DFT results

- Cs2Rh2Cu4P5 (space group I4/mmm), (001) facet: PBEsol surface energy per unit area 0.34 J/m^2
- Ca4AgAsSe2 (space group I4/mmm), (001) facet: r2SCAN+rVV10 surface energy per unit area 0.56 J/m^2
- Ac3O4 (space group P-3m1), (01-13) surface: r2SCAN surface energy per unit area 0.62 J/m^2
- Pd3Al4Ge (space group R3m), (10-17) facet: r2SCAN surface energy per unit area 1.24 J/m^2
- BiSc3S6 (space group R3), (0001) facet: r2SCAN surface energy per unit area 0.36 J/m^2
- Sc2OsGa (space group Fm-3m), (111) surface: r2SCAN surface energy per unit area 1.66 J/m^2
- K12BiNb3O16 (space group R3m), (13-41) facet: r2SCAN surface energy per unit area 0.43 J/m^2
- TaIr2AlSb2 (space group I-42d), (111) surface: r2SCAN+rVV10 surface energy per unit area 1.86 J/m^2
- MgInSnAs3 (space group Imm2), (112) facet: r2SCAN+rVV10 surface energy per unit area 0.77 J/m^2
- Hf3NbC4 (space group Cmmm), (010) facet: r2SCAN surface energy per unit area 1.77 J/m^2
- Ir2Te3Se3 (space group Fdd2), (001) facet: r2SCAN+rVV10 (remark: may be polar) surface energy per unit area 0.77 J/m^2
- Ba3Sr9Bi4Br12 (space group R-3m), (10-11) facet: r2SCAN surface energy per unit area 0.45 J/m^2